First-principles data

* CuNi₂Pt₄Co (space group P4mm, no. 99), point defect Mn_Ni (site 2 of 2), 12.5% Mn-doped: PBEsol lattice constant a 2.690 Å, lattice constant c 14.41 Å, mean distance from the doped site to its 12 nearest neighbours 2.641 Å, change in volume per atom 0.431 %
* FeAg₂GeSe₄ (space group Pmn2₁, no. 31), point defect Geᵢ (q = 0), relative to the pure elements, supercell of 32 atoms: TM (remark: doubtful: it includes the strain energy of another functional's geometry) defect formation energy 0.90 eV
* BiMgSrI (space group R-3m, no. 166), two-dimensional (2D) nanosheet, 1-layer slab: HLE17 ionization energy 6.11 eV
* Al₆Mo₂TiSc₇ (space group C2, no. 5): PBEsol volume 18.2 Å³/atom
* Au3In5Sn, (010) film, about 14 Å thick ({110} on the underlying cubic axes): r2SCAN work function 4.25 eV
* SnGaIrCa (space group Cmc2₁, no. 36): HSE06 computed band gap 0.00 eV
* Ga₃PdRh₂Sc₃ (space group P-62m, no. 189), (10-10) slab, thickness t = 6.2 Å: optB88-vdW (remark: doubtful: it includes the strain energy of another functional's geometry) surface energy 1.75 J/m2
* FeNbGe (space group Pnma, no. 62), (010) slab, thickness t = 7.6 Å: r²SCAN+rVV10 (remark: doubtful: it includes the strain energy of another functional's geometry) surface energy 2.05 J/m2